Calculated properties

[LAK on r2SCAN geometries] a-In-Ga-O (cation ratio In:Ga = 2:1), In atom (bonded to 7 O; 2.80 Å from the defect) at interstitial H (charge +1; as a hydroxyl; nearest metals In at 2.3 Å, In at 2.5 Å, In at 2.8 Å, In at 2.8 Å and In at 2.8 Å) (remark: such values missed their lab check, which had only other elements; a learned potential made the glass): ¹¹⁵In quadrupolar coupling constant C_Q = 242 MHz
[one-shot HSE06 on r2SCAN+rVV10 orbitals and geometries] free-standing (111) slab of monoclinic (P21/c) ZrO2 with 6 cation layers, Zr-site Y doping at mid-thickness, 2 Y and 1 vacant O site per 49 Å² of film, uncapped (remark: not checked against measurements; the k-mesh can miss a band edge): ionization potential (IP) at the face with the higher vacuum level = 7.85 eV, IP (surface with the lower vacuum level) = 7.61 eV, electron affinity of the surface with the higher vacuum level = 2.72 eV, E_vac − E_CBM on the side where the vacuum level is lower = 2.47 eV, theoretical band-gap energy (counting any surface states) = 5.1 eV
[r²SCAN] B1 magnesium oxide, Na-for-Mg substitution (NaMg), charge state -1: O Bader charge (mean of 6 atoms, 2.2 Å from defect centre) = -1.66 e, Mg Bader charge (mean of 9 atoms, 2.9 Å from defect centre) = 1.67 e, Mg Bader charge (mean of 2 atoms, 4.2 Å from defect centre) = 1.67 e
[r²SCAN] Σ5 (310)[001] symmetric tilt grain boundary in fcc Cu, uniaxial tensile strain along the GB normal, no Poisson contraction, 0 K, 40-site bicrystal, narrowest width 3.6 Å, GB separation 12 Å, cutoff energy 520 eV (remark: not checked against measurements; usually a few % past an instability): ideal tensile strength (maximum normal stress) = 17.6 GPa
[transition-state theory on HSE06-D3(BJ)//r2SCAN+rVV10] Si0.5Ge0.5(100)-(2×1):Cl (one Cl per dimer atom), etch step (*Si)2SiCl2 + Cl2(g) → (*Si)SiCl3 + *SiCl (Cl2 breaking the Si-Si back bond; once the site has reacted with 1 Cl2), Si site with initial bond lengths Si–Cl 2.04 and 2.06 Å, Si–Si 2.33 and 2.33 Å, cleavage of the 2.33 Å bond, 1.22 nm² surface cell (remark: r2SCAN+rVV10 missed its lab check on barriers; a higher saddle may lie on the way; a lower path may exist; includes the strain of a crowded layer; one random arrangement of the alloy): log₁₀ of the barrier-crossing rate (s⁻¹ per free site) from the gas phase at 25 °C and 1 Torr = -14.9, log₁₀ of the barrier-crossing rate (s⁻¹ per free site) from the gas phase at 250 °C and 1 Torr = -7.6, log₁₀ of the barrier-crossing rate (s⁻¹ per free site) from the gas phase at 600 °C and 1 Torr = -3.5, log10 of the forward rate constant (s⁻¹) at 25 °C, starting from the adsorbed reactant = -8.5, log10 of the forward rate constant (s⁻¹) at 250 °C, starting from the adsorbed reactant = 0.0
[HSE06 on r2SCAN geometries] amorphous In-Ga oxide (In:Ga = 1:1), O atom (bonded to 4 In; 2.73 Å from the defect) at an O vacancy with one H 2.5 Å away (charge -1; as H on metal; the missing O was bonded to 3 In; the metals nearest to the vacant site are In at 1.6 Å, In at 1.9 Å, In at 2.2 Å, Ga at 3.2 Å and In at 3.5 Å) (remark: such values missed their lab check; a learned potential made the glass; metals trap two of the electrons, and in HSE06 such forms are almost never as stable as charge +1): C_Q (e²qQ/h) of ¹⁷O = -2.93 MHz
[r²SCAN] amorphous-phase Ga2O3, Ga atom (bonded to 5 O; 2.71 Å from the defect) at an O vacancy holding two H (charge +2; as one H on metal and a hydroxyl; the missing O was bonded to 3 Ga; nearest metals Ga at 1.9 Å, Ga at 2.3 Å, Ga at 2.5 Å, Ga at 2.7 Å and Ga at 2.9 Å) (remark: not checked against measurements; a learned potential made the glass; without the cell's charged background, about 0.2 eV higher per unit of positive charge; with the core hole its sign may differ): initial-state ΔBE(Ga 1s) vs. the Ga mean in the defect-free film = 0.44 eV, initial-state ΔBE(Ga 1s) vs. the same atom without the defect = 0.45 eV
[RPBE//r2SCAN+rVV10] InP(110) at zero adsorbate coverage, etch step (*P)2(*PH)InCl → the surface without it + InCl(g) (InCl leaving; once the site has reacted with 1 HCl), 1.47 nm² slab cell (remark: not checked against measurements): reaction energy to the separated products = 1.56 eV
[rev-vdW-DF2] reaction WOCl4(g) + 3/2 chd(g) → W(s) + 4/3 C6H6(g) + CO(g) + 4 HCl(g), chd: 1,3-cyclohexadiene (remark: this method missed its lab check, putting depositions too far uphill): reaction energy without zero-point or thermal corrections = 2.74 eV, Gibbs reaction energy at 200 °C, all gases at 1 bar each = -0.18 eV, Gibbs reaction energy at 300 °C, all gases at 1 bar each = -0.69 eV, Gibbs reaction energy at 400 °C, all gases at 1 bar each = -1.21 eV
[ωB97X-D3(BJ)] SiBr4 + CH3CH2OH → SiBr3OCH2CH3 + HBr TS (protolysis, gas phase), singlet PES: bond-breaking Si···Br distance = 2.80 Å, Mayer bond order (MBO) of the Si–Br bond being broken = 0.48, bond-breaking H···O distance = 1.07 Å, Mayer bond order (MBO) of the H–O bond being broken = 0.62, r_Si–O (forming bond) = 1.75 Å, Mayer bond order (MBO) of the Si–O bond being formed = 0.89
[r²SCAN] MgZnO2 (Pmc21) with In on 6.25% of the Mg sites (1.3×10²¹ cm⁻³), ordered alloy, periodic array of neutral dopants, at the undoped r2SCAN lattice, site symmetry m (remark: not checked against measurements): mean nearest-neighbour distance of indium = 2.083 Å, distance from In to its closest neighboring atom = 2.074 Å, longest first-neighbour distance around the indium atom = 2.100 Å, In off-centering distance = 0.01 Å, average bond length of the replaced host atom before doping = 1.964 Å
[r²SCAN] a-In-Ga-O (cation ratio In:Ga = 1:2), O atom (bonded to 3 Ga; 2.99 Å from the defect) at an O vacancy (charge 0; the missing O was bonded to 1 In and 2 Ga; nearest metals Ga at 1.7 Å, In at 1.8 Å, Ga at 2.4 Å, Ga at 3.4 Å and Ga at 3.4 Å) (remark: such values missed their lab check; a learned potential made the glass; it may ionize in a larger cell): C_Q (e²qQ/h) of ¹⁷O = 6.09 MHz, quadrupolar asymmetry = 0.18
[LDA on r2SCAN+rVV10 geometries] vacuum-separated Hf0.5Zr0.5O2 (111) slab containing 6 cation planes and constructed from the non-centrosymmetric orthorhombic structure (space group Pca2_1), P ∥ c, Hf/Zr layer-ordered, 1×2 supercell, passivated by 2 OH⁻ on the +P face and 2 H⁺ on the −P face, 2 Y_Hf + 1 V_O per 91 Å², dopants in the top cation layer of the +P face (remark: not checked against measurements; includes a lasting rearrangement of the host; sensitive to the arrangement of H): Δ[E_vac(+P face) − E_vac(−P face)] on doping = -0.24 eV
[rev-vdW-DF2] reaction chd* → cyclo[CH2CHCHCHCHCH]* + H* on Rh(111) precovered with 1.9 (MeCp) per nm², 1.57 nm² cell, chd: 1,3-cyclohexadiene (remark: the saddle is mainly another motion than the bond's breaking): C-H bond length in the transition state (breaking bond) = 1.16 Å, ν_imag of the transition state (magnitude, slab frozen) = 138 cm^-1, net Bader charge of the adsorbate at the transition state = -0.21 e, ZPE correction to Ea,fwd = -0.04 eV
[ωB97M-V/SMD//B3LYP-D4 with no outer waters] ScF3(OH)(H2O)2⁻ (aq), distorted coordination octahedron, total spin 0: lowest Wiberg index of any scandium–fluorine bond = 0.52, largest Wiberg index of any bond between scandium and fluorine = 0.59, scandium–hydroxo Wiberg bond order (WBO) = 0.68, lowest Wiberg index between scandium and an aqua ligand = 0.23, largest Sc–O(water) Wiberg bond index = 0.24
[r²SCAN] ZnO:Ti (P63mc, [Ti] = 2.6×10²¹ cm⁻³, 6.25% of Zn sites), periodic neutral doping, host r2SCAN lattice, single mirror plane at the site, without spin-orbit coupling (remark: not checked against measurements; another form is close in energy, and other methods may prefer it): Fermi level position above the CBM (pristine host, same electron density, compensating jellium) = 1.785 eV